compound	symmetry	case	functional	remark	electron band mass [m₀]
Ga4TeSeS2	Pm, no. 6	-	rSCAN	doubtful	0.35
HAlO2	-	two-dimensional (2D) nanosheet, +2.4% in-plane uniaxial strain perpendicular to the shortest lattice vector, other dimensions fixed	DFT-PBEsol	-	0.65
W2Mo2SSe7	P3m1, no. 156	(0001) biaxial strain, ε = -0.8%	optB88-vdW	-	0.64
Pb3CdSe4	C2/m	+3% biaxial strain in the (100) plane	DFT-PBE	-	0.21
yttrium scandium indium nitride (Y2ScInN4)	Cm, no. 8	-1.5% axial strain in the [100] direction	DFT (LDA)	-	0.36
Zr3SiO8	Amm2	-	DFT-PBEsol	-	1.22
magnesium cadmium zinc telluride (MgCd2ZnTe4)	I-4, no. 82	(001) in-plane biaxial strain of +1%, no out-of-plane cell relaxation	DFT-PBE	-	0.09
tellurium dibromide	P4_2/mnm, no. 136	at p = 1 GPa	rev-vdW-DF2	-	0.34
scandium indium gallium oxide (ScIn2GaO6)	R3, no. 146	-	r2SCAN+D3(BJ)	-	0.31
Na2NiTiO4	P2/m	+0.75% biaxial strain in the (100) plane	DFT-PBE	doubtful	1.85
magnesium tin aluminum oxide (MgSnAl4O8)	C2/m, no. 12	-	DFT-PBEsol	-	0.64
In3BP4	P-43m	-	PBE+D3	-	0.27
indium gallium sulfide (In3GaS6)	R3, no. 146	-	SCAN	-	0.08
LiPC2O6	R32, no. 155	-	DFT-PBE	-	2.10
Zr2Si3O10	C2, no. 5	-	DFT-PBE	doubtful: it relaxed to a cell whose proportions differ from the given one's by over 8%	0.84
lead titanium hafnium oxide (Pb2TiHfO6)	Amm2, no. 38	-	DFT-PBE	doubtful	1.05